Within PBEsol, Sn3P4 (P-43m) is found to have a bulk elastic modulus of 43 GPa.
Pd$_4$CuNiIn$_6$ (I4/mmm) was studied in SevenNet-0 (machine-learned potential), where its bulk elastic modulus equals 114 GPa.
CdZn$_2$STe$_2$ (C222) was studied in PBEsol, where its bulk elastic modulus equals 59 GPa.
CoCu (R-3m) was studied in MEAM (force field), where its bulk elastic modulus equals 197 GPa.
TiIr$_2$ (Cmcm) was studied in SevenNet-0 (machine-learned potential) (remark: doubtful: it relaxed to a cell whose proportions differ from the given one's by over 8%), where its bulk elastic modulus equals 283 GPa.
Within EAM (force field), CoNi5Ti (I4mm) is found to have a bulk elastic modulus of 142 GPa.
Within SevenNet-0 (machine-learned potential), Fe$_2$Te$_3$ (R$\bar{3}$) is found to have a bulk elastic modulus of 78 GPa.
Within SevenNet-0 (machine-learned potential), Y2NiAl4Ge2 (I4/mmm) is found to have a bulk elastic modulus of 80 GPa.
Cu$_6$S$_5$Se (C222) was studied in PET-OMat-S (machine-learned potential), where its bulk elastic modulus equals 84 GPa.
Within SevenNet-l3i5 (machine-learned potential), SrHOCl (C2/m) is found to have a bulk elastic modulus of 28 GPa.
Within PET-OMAD-S (machine-learned potential), InGa$_3$Sb$_3$As (R3m) is found to have a bulk elastic modulus of 49 GPa.
V$_2$Ni$_3$Pd$_3$ (Fmmm) was studied in r2SCAN, where its bulk elastic modulus equals 192 GPa.
Within r2SCAN, Nb$_2$Ti$_3$Cu$_4$ (P$\bar{3}$m1) (on the lattice of Nb2Ti3Mo4) is found to have a bulk elastic modulus of 101 GPa.
In4AlPSb4 (R3m) was studied in PBEsol, where its bulk elastic modulus equals 47 GPa.
TaIr$_3$Al$_2$ (P4/mmm) was studied in PET-OMAD-S (machine-learned potential), where its bulk elastic modulus equals 245 GPa.
Within MACE-MPA-0 (machine-learned potential), ZrRuFeAl (F-43m) is found to have a bulk elastic modulus of 162 GPa.